Task: estimate the DFT (r2SCAN) result for inverse perovskite InLa3N.
Answer: ρ 6.65 g/cm^3, energy above the lowest-energy combination of other phases -79 meV atom⁻¹ and density of states at the Fermi level 0.43 per eV per atom
When it is measured, the density is 6.821 g/cm³ (cubic, calculated from X-ray lattice parameter).

Q: What does DFT (r2SCAN) give for PbZr(PO4)2 in I-4m2?
A: The ρ is 5.51 g/cm^3, the energy above the lowest-energy combination of other phases is 153 meV atom⁻¹ and the atomisation energy per atom is 5.68 eV per atom.

Task: estimate the r2SCAN+rVV10 result for InBi2Te in R-3m.
Answer: ρ 8.73 g/cm^3, energy above the lowest-energy combination of other phases 244 meV atom⁻¹, atomisation energy per atom 2.55 eV per atom and density of states at the Fermi level 0.68 per eV per atom

Q: What does r2SCAN+rVV10 give for SbTeBr in Pnma?
A: The ρ is 5.56 g/cm^3, the energy above the lowest-energy combination of other phases is 10 meV atom⁻¹ and the atomisation energy per atom is 2.64 eV per atom.

Q: What does DFT (r2SCAN) give for palladium diphosphide in R-3?
A: The ρ is 5.08 g/cm^3 and the atomisation energy per atom is 3.86 eV per atom.
In experiments on PdP2 (NiP2 type, C2/c), the density is 5.631 g/cm³ (calculated from the unit cell).

Task: estimate the DFT (r2SCAN) result for Sr2Pd2Zn in Immm.
Answer: ρ 6.27 g/cm^3, energy above the lowest-energy combination of other phases -10 meV atom⁻¹, atomisation energy per atom 3.26 eV per atom and density of states at the Fermi level 0.47 per eV per atom

Task: estimate the r2SCAN+rVV10 result for NbHgS2 in P-6m2.
Answer: ρ 7.01 g/cm^3, energy above the lowest-energy combination of other phases 30 meV atom⁻¹, atomisation energy per atom 4.33 eV per atom and density of states at the Fermi level 0.50 per eV per atom

Q: What does optB86b-vdW give for Cu2Ba3S2F4 in I4/mmm?
A: The ρ is 5.40 g/cm^3 and the energy above the lowest-energy combination of other phases is 11 meV atom⁻¹.

Task: estimate the r2SCAN+rVV10 result for Cr3Tl2RbO12 in C2/m.
Answer: ρ 4.79 g/cm^3

Q: What does DFT (r2SCAN) give for Nb2LaBaO6 in Fm-3m?
A: The ρ is 6.84 g/cm^3, the energy above the lowest-energy combination of other phases is 131 meV atom⁻¹, the atomisation energy per atom is 6.64 eV per atom and the density of states at the Fermi level is 0.28 per eV per atom.

Task: estimate the DFT (r2SCAN) result for HgZrAs2O8 in C2/m.
Answer: ρ 4.98 g/cm^3, energy above the lowest-energy combination of other phases -2 meV atom⁻¹ and atomisation energy per atom 4.69 eV per atom

Task: estimate the r2SCAN+rVV10 result for sodium tetrachloropalladate(II) in Cmmm.
Answer: ρ 3.03 g/cm^3, energy above the lowest-energy combination of other phases 114 meV atom⁻¹ and atomisation energy per atom 3.13 eV per atom

Q: What does DFT (r2SCAN) give for Rb2TlSn3F9 in Pm?
A: The ρ is 4.58 g/cm^3 and the atomisation energy per atom is 3.93 eV per atom.

Task: estimate the r2SCAN+rVV10 result for SnInPS in P3m1.
Answer: ρ 4.50 g/cm^3, energy above the lowest-energy combination of other phases 94 meV atom⁻¹ and atomisation energy per atom 3.53 eV per atom

Task: estimate the DFT (PBEsol) result for Sc2TcAg2 in I4/mmm.
Answer: ρ 7.68 g/cm^3 and density of states at the Fermi level 0.65 per eV per atom

Task: estimate the r2SCAN+rVV10 result for Y2ONF in P-3m1.
Answer: ρ 5.46 g/cm^3, energy above the lowest-energy combination of other phases 92 meV atom⁻¹ and atomisation energy per atom 6.73 eV per atom